First-principles data

beta-silicon nitride, Pt replacing Si (Pt_Si), charge -3, spin 1/2, about C1 symmetry, nucleus: N with 3 Si at 1.72 to 1.77 Å, 4.77 Å from the atom with the most spin by hybrid DFT (HSE06) -> isotropic ¹⁴N hyperfine coupling a 4.88 MHz, axial ¹⁴N hyperfine coupling b (A∥ = a + 2b) 0.65 MHz, quadrupole coupling eQVzz/h of ¹⁴N -2.37 MHz, field-gradient asymmetry η 0.14, net spin on the atom (in its Voronoi cell) 0.013 electrons, net s spin on the atom (in its PAW sphere) 0.002 electrons